a mean-field microkinetic model on r²SCAN+rVV10//rev-vdW-DF2 (worse than guessing on published processes) gives thermal ALD of rhodium films on Rh(211) from [Rh(acac)3] with consecutive O2 and H2 exposures (doses: 10 Pa for 2 s then 100 Pa for 10 s then 100 Pa for 10 s, with 5 s purges, acac: acetylacetonate) (remark: this model missed its lab check; every site acts as a step edge in the model; the model has no sink for the precursor's carbon, so any that stays limits growth; saturation is unsure, as dense layers rebuild the surface; the slab's lower magnetic state isn't used; no growth of Rh; that may be false, as this functional puts deposition too far uphill) a net Rh GPC at 100 °C of 0.017 atoms/nm².